Zr4Pt7Ge6 (Im-3m, No. 229); PET-OMAD-S (machine-learned potential); lowest optical-branch frequency at the BZ center (negative for an imaginary mode) -42.35 cm⁻¹